Q: What does r2SCAN give for Cu$_{2}$NiPt (P4mm, no. 99) (remark: doubtful)?
A: The spin polarisation near the Fermi level is -46.36 %, the shear modulus (Hill average) is 64.96 GPa, the Young's modulus (Hill average) is 175.1 GPa, the elastic constant C11 is 301.6 GPa, the elastic constant C12 is 123.7 GPa and the elastic constant C13 is 175.2 GPa.

Q: What does vdW-DF-C09 give for an iron dopant on a palladium site (Fe$_{Pd}$) in AgPd$_{6}$Pt (Fm$\bar{3}$m, no. 225) (1 out of 24)?
A: The spin polarisation near the Fermi level is -5.69 % and the largest spin moment on one atom is 3.316 μB.

Task: estimate the LDA+U result for KNaLiNiO2 (I-4m2).
Answer: spin polarisation near the Fermi level -100 % and largest spin moment on one atom 0.783 μB

Q: What does HSE06 give for Fe substituting for Ir in IrCoSi (P4/nmm) (1 in 8)?
A: The spin polarisation near the Fermi level is -42.85 % and the largest spin moment on one atom is 3.018 μB.

Q: What does r2SCAN give for an iron dopant on a copper site (Fe$_{Cu}$) (site 1 of 6) in Co$_{2}$Cu$_{3}$Ni (P3m1, no. 156) (16.7% Fe-doped) (remark: doubtful)?
A: The spin polarisation near the Fermi level is -58.15 % and the net spin moment of the cell is 11.31 μB.

Task: estimate the GAM result for the NiPd$_{5}$(10$\bar{1}$0) surface (R32, no. 155) (6.7 Å slab) (remark: doubtful).
Answer: spin polarisation near the Fermi level -78.53 %

Q: What does PBEsol give for an arsenic dopant on a nitrogen site (As$_{N}$) (3-fold site) in FeN$_{4}$ (P$\bar{1}$, no. 2) (1 out of 28) (remark: doubtful: two programs disagree under PBEsol)?
A: The spin polarisation near the Fermi level is -3.43 % and the net spin moment of the cell is 0.553 μB.

Q: What does WC give for a neutral Co vacancy (site 7 of 7) in V3Co13 (Amm2) (32-atom cell) (remark: doubtful: the average over energy may be far from the value at the Fermi level itself, and can even change the other way)?
A: The spin polarisation near the Fermi level is -29.21 %.

Task: estimate the r2SCAN result for the Ga$_{2}$NiRh$_{3}$(110) surface (P4/mmm, no. 123) (4.2 Å slab).
Answer: spin polarisation near the Fermi level -35.81 % and largest spin moment on one atom 1.089 μB

Task: estimate the PBEsol result for the TbPd₂Sn (110) surface (Fm3̄m) (9.5 Å slab).
Answer: spin polarisation near the Fermi level -74.52 % and largest spin moment on one atom 5.859 μB

Task: estimate the r2SCAN result for a chromium dopant on a platinum site (Cr$_{Pt}$) in L12 Cu$_{3}$Pt (1 out of 8).
Answer: spin polarisation near the Fermi level 6.32 %, net spin moment of the cell 4.621 μB and largest spin moment on one atom 3.640 μB

Task: estimate the PBEsol result for a (110) surface slab of MnTiW$_{2}$ (ca. 9 Å thick, outermost titanium exchanged for zirconium).
Answer: spin polarisation near the Fermi level -3.54 %

Task: estimate the HSE06 result for the (110) surface of Mg3Sc4Rh (P4/mmm) (6.9 Å film) (remark: doubtful).
Answer: spin polarisation near the Fermi level 7.56 % and largest spin moment on one atom 0.273 μB

Task: estimate the r2SCAN result for a neutral nitrogen vacancy defect (Vac$_{N}$) (next to 2 Ni) in Ca$_{2}$CoN$_{2}$Ni (Pmmm, no. 47) (supercell of 24 atoms).
Answer: spin polarisation near the Fermi level -28.17 %, net spin moment of the cell 4.99 μB and largest spin moment on one atom 0.975 μB

Task: estimate the HSE06 result for L21 AlCo$_{2}$Ta (remark: doubtful).
Answer: spin polarisation near the Fermi level 76.86 %

Task: estimate the PBEsol result for Ce$_{2}$O$_{2}$S (P$\bar{3}$m1, no. 164).
Answer: spin polarisation near the Fermi level 85.83 % and largest spin moment on one atom 0.760 μB